DFT results

| compound | space group | functional | remark | ΔH_f [eV/atom] |
|---|---|---|---|---|
| MoNi2 | P6/mmm | HSE06 | doubtful: it includes the strain energy of another functional's geometry | 0.12 |
| CaCu2GeSe4 | I-4 | HSE06 | - | -0.72 |
| Mn2CoZnC | P4/mmm | LDA | doubtful | -0.01 |
| RhCu7 | Fm-3m | r²SCAN | - | 0.00 |